{"formula": "near-interface O vacancy with 2 N substituted for 2 O beside it, for amorphous HfO2 on amorphous In2O3", "case": "0.0 Å from interface 1 on the amorphous HfO2 side", "xc": "HSE06", "remark": "one site in one model; shallow levels aren't counted; involves a charge at which two N have bonded as N2 or its anion; the defect moves or rebonds away from this site; includes a wider rearrangement of the stack; its depth differs with its charge", "stable charge state at the VBM of amorphous In2O3 [e]": 6, "q at EF = E_CBM of amorphous In2O3 [e]": 5}